First-principles data

## ordered In₀.₄Ga₀.₄Al₀.₂Sb (space group I4̄m2), Si_{Ga} defect, 1 of 6 replaced
r2SCAN+SOC results
remark: doubtful: it includes the strain energy of another functional's geometry
substitution energy: 1.57 eV

## LaRuIn₄, (001) film, about 15 Å thick, orientation given in the ordered crystal's axes, with gallium in place of the outermost indium
hybrid DFT (HSE06) results
E_vac − E_F: 3.21 eV